BaSr7Sn16 [Pm, no. 6] was studied in r2SCAN meta-GGA, where its bulk modulus K equals 25 GPa.